Calculated properties

Calculations on SrCaMg₄Sb₄ (P2/m) with DFT-PBEsol yield a direction-averaged hole mass m_h (harmonic mean) of 0.208 m_0, a polycrystalline shear modulus in the Voigt-Reuss-Hill approximation of 27.23 GPa, an E_Hill of 67.06 GPa, a ν_H of 0.231 and a longitudinal sound velocity v_l (polycrystalline) of 4.348 km s⁻¹. With DFT (LDA), we obtain for MgBi₂TiO₆ (R3) (ε_biax = -0.8% in the (0001) plane) (remark: doubtful) a direction-averaged hole mass m_h (harmonic mean) of 2.206 m_0.